When PtC2O4 [P21/c] is calculated with GW (G0W0@HSE06), the threshold energy for strong absorption (10 per micrometer) is 4.508 eV, the reflectance (589 nm) is 9.801 %, the 589 nm refractive index is 1.911, the extinction coefficient at 589 nm is 0.000, the 193 nm refractive index is 1.639 and the extinction coefficient at 193 nm is 0.087.

We ran r²SCAN on uranium cobalt arsenide (UCoAs$_{2}$) [P4/nmm] (remark: doubtful: it includes the strain energy of another functional's geometry) and found that its formation enthalpy is -0.65 eV/atom.

We ran SevenNet-l3i5 (machine-learned potential) on hafnium titanium oxide (HfTi$_{2}$O$_{6}$) [C2/m] and found that its cell volume per atom is 11.6 Å^3/atom.

We ran PBEsol on potassium lutetium oxide (KLuO$_{2}$) [P6$_{3}$/mmc] and found that its elastic-constant Debye temperature T$_{D}$ is 386.1 K.

We ran r²SCAN on Hg$_{2}$GeS$_{4}$ [I$\bar{4}$2m] and found that its average electron effective mass is 0.18 m₀.

When intermetallic MnNi$_{2}$ [P2$_{1}$/m] (uniaxial strain ε = -3% along [100]) is calculated with PBEsol, the unit-cell edge length a is 2.406 Å, the cell parameter along the b axis is 4.048 Å, the cell parameter along the c axis is 6.638 Å, the density ρ is 9.000 g/cm^3, the average nearest-neighbour interatomic distance is 2.406 Å and the minimum distance from Ni to its nearest neighbors is 2.406 Å.

We ran WC on lutetium iron silicide (LuFeSi) [Pnma] and found that its average DOS within approximately ±0.4 eV of the Fermi level is 1.022 states/eV per atom.

When BiSbSe$_{2}$Te [P3m1] is calculated with vdW-DF3-opt2, the cell volume per atom is 30.5 Å^3/atom.

We ran HSE06 on barium strontium lead fluoride (BaSrPbF$_{6}$) [Imm2] (under uniaxial strain of +2% in the [100] direction, other dimensions fixed) and found that its average nearest-neighbour interatomic distance is 2.547 Å, its minimum distance from Sr to its nearest neighbors is 2.527 Å and its longest Sr–neighbour distance in the first coordination sphere is 2.599 Å.

We ran PBEsol on cobalt germanide (Co$_{3}$Ge) [P6$_{3}$/mmc] and found that its magnetic moment is 0.74 μB/atom.

When intermetallic AgCo$_{8}$ [I4/mmm] is calculated with r²SCAN, the average DOS within approximately ±0.2 eV of the Fermi level is 0.656 states/eV per atom, the spin polarisation near the Fermi level is -61.55 % and the largest atomic spin magnetic moment is 1.854 Bohr magnetons.

We ran r²SCAN on GaAlN2 [Cm] (-1.6% biaxial strain in the (001) plane) and found that its cell volume per atom is 10.7 Å^3/atom.

When samarium zinc germanide (SmZn$_{2}$Ge$_{2}$) [I4/mmm] is calculated with PET-OMat-S (machine-learned potential) (remark: doubtful: it relaxed to a cell whose proportions differ from the given one's by over 8%), the elastic tensor component C$_{44}$ is 4.05 GPa and the isotropic Poisson ratio (VRH) is 0.405.

We ran PBEsol on cerium iron germanide (Ce$_{2}$FeGe$_{4}$) [Amm2] and found that its average DOS within approximately ±0.2 eV of the Fermi level is 1.456 states/eV per atom, its spin polarisation near the Fermi level is -20.69 % and its largest atomic spin magnetic moment is 0.918 Bohr magnetons.

When indium lead carbide (In$_{2}$PbC) [P6$_{3}$/mmc] is calculated with PBEsol, the formation enthalpy is 0.64 eV/atom.

When ruthenium platinum nickel silicide (RuPt$_{2}$Ni$_{2}$Si$_{5}$) [P4mm] is calculated with PET-OMat-S (machine-learned potential), the VRH shear modulus G is 12.89 GPa, the Hill-averaged Young's modulus is 37.77 GPa, the elastic tensor component C$_{11}$ is 206.9 GPa, the elastic tensor component C$_{12}$ is 173.1 GPa, the elastic tensor component C$_{13}$ is 169.5 GPa and the elastic tensor component C$_{33}$ is 219.0 GPa.